1. single Cu adatom on 1 ML pseudomorphic Pt/Ru(0001): r²SCAN+rVV10 (remark: this method missed its lab check on metal adatoms; the added element's arrangement is assumed) adsorption energy referenced to the isolated gas-phase atom (negative if bound) -3.377 eV
2. a single Ru adatom on Cu(111) under 3% of biaxial tension: RPBE (remark: the same calculation in r2SCAN+rVV10 missed its lab check on metal adatoms) adsorption energy referenced to the isolated gas-phase atom (negative if bound) -2.704 eV
3. one Cu adatom on O/W(110) (θ_O = 0.5 ML, 2×1 order, O in threefold hollows): RPBE (remark: the same calculation in r2SCAN+rVV10 missed its lab check on metal adatoms) adsorption energy referenced to the isolated gas-phase atom (negative if bound) -2.325 eV
4. single Cu adatom on the Mo_0.75Au_0.25 top layer of Mo(110): r²SCAN+rVV10 (remark: this method missed its lab check on metal adatoms; the added element's arrangement is assumed) adsorption energy referenced to the isolated gas-phase atom (negative if bound) -3.739 eV
5. single Cu adatom on the Co_0.75Zn_0.25 top layer of Co(0001): r²SCAN+rVV10 (remark: this method missed its lab check on metal adatoms; the added element's arrangement is assumed) adsorption energy referenced to the isolated gas-phase atom (negative if bound) -3.289 eV
6. single W adatom on the Ta_0.75Al_0.25 top layer of Ta(110): r²SCAN+rVV10 (remark: this method missed its lab check on metal adatoms; the added element's arrangement is assumed) adsorption energy referenced to the isolated gas-phase atom (negative if bound) -6.425 eV